Computed values

HSE06 predicts that a tin-on-tellurium substitution in rhombohedral Sb2Te3 [R-3m, No. 166] (on the 6c site with 3 Sb neighbours at a mean 3.00 Å) has a nearest-neighbour distance dNN of Sn (neighbour: Sb), charge 0 of 2.98 Å and a tin displacement from the lattice site in the 0 charge state of 0.48 Å.